Calculated properties

| compound | symmetry | case | functional | remark | formation energy [eV per atom] | expt. |
|---|---|---|---|---|---|---|
| monoclinic SnSc₄GeS₂ | P2/c | periodic 2/2 multilayer | DFT-r2SCAN | doubtful: it includes the strain energy of another functional's geometry | -1.38 | - |
| A15 PdV₃ | Pm3̄n | - | GAM | - | 0.00 | - |
| tetragonal AgRu₄MoNbTi | P4/mmm | periodic 1/1 multilayer | rSCAN | doubtful: it includes the strain energy of another functional's geometry | -0.12 | - |
| monoclinic Sn₂In₂AuSb | P2/c | periodic 2/2 multilayer | PET-OMat-S (machine-learned potential) | - | -0.05 | - |
| orthorhombic ordered Hf₀.₅Ti₀.₅Cr₂ | Pmma | periodic 2/2 multilayer | DFT-PBEsol | - | -0.10 | - |
| hexagonal BiAuCa | P6₃mc | - | WC | doubtful: it includes the strain energy of another functional's geometry | -0.70 | - |
| tetragonal InAgPt₂ | P4/mmm | - | MACE-MPA-0 (machine-learned potential) | - | -0.24 | - |
| tetragonal CoRhMo₂ | P4/mmm | - | BEEF-vdW | doubtful: it includes the strain energy of another functional's geometry | -0.03 | - |
| TiB | Cmcm | - | RPA@r²SCAN | - | -0.84 | TiB (Pnma): formation enthalpy = -160 kJ/mol (298 K) |
| tetragonal GaNb | I4₁/amd | - | DFT-PBEsol | - | -0.36 | - |
| orthorhombic CoIr₂Mo | Ama2 | - | BEEF-vdW | doubtful: it includes the strain energy of another functional's geometry | -0.21 | - |
| rhombohedral HgZnAs₂P₂ | R3m | periodic 2/2 multilayer | SCAN+rVV10 | doubtful: it includes the strain energy of another functional's geometry | 0.18 | - |